DFT results

* IrF₆(ads) → IrF₅(ads) + F(ads) on Ir(211) at a F precoverage of 11.0 nm⁻², slab cell with a surface area of 1.09 nm²: rev-vdW-DF2 (remark: this method missed its lab check on clean surfaces' barriers; the barrier may be too high, as the path starts above the reactants' lowest state; the layer rearranges into a higher form than its reference, and a lower one may exist; a lower path, on which other bonds change too, may exist; it binds differently on the clean surface) change in transition-state energy from the clean surface, with both energies relative to the gas 3.24 eV
* the reaction Ru(C6H6)(chd)* → Ru(C6H6)* + chd* on Ru(0001) precovered with 3.8 NH per nm², 1.59 nm² cell, chd: 1,3-cyclohexadiene: RPBE//rev-vdW-DF2 (remark: the clean surface's value is doubtful; only an estimate, as no saddle converged; it binds differently on the clean surface) change in transition-state energy from the clean surface, with both energies relative to the gas 3.93 eV
* reaction Rh(Me-amd)(CO)2* + H* → Rh(CO)2* + HMe-amd* on Rh(111) precovered with 10.2 H per nm², 1.57 nm² cell, HMe-amd: N,N'-dimethylacetamidine, Me-amd: N,N'-dimethylacetamidinate: rev-vdW-DF2 (remark: this method missed its lab check on clean surfaces' barriers; the barrier may be far too high, as the path may not begin at the reactant's lowest pose; DFT didn't follow the whole path; the clean surface's cell may differ in width) change in transition-state energy from the clean surface, with both energies relative to the gas 0.52 eV
* decomposition of AlH₃(N(CH₃)₃)* to AlH₃* + N(CH₃)₃* on Mo(110) with a preadsorbed Al layer of 14.3 nm⁻², slab cell with a surface area of 1.12 nm²: r²SCAN+rVV10//rev-vdW-DF2 (remark: the same calculation in rev-vdW-DF2 missed its lab check on clean surfaces' barriers; the clean surface was searched harder than the layer) change in transition-state energy from the clean surface, with both energies relative to the gas 1.23 eV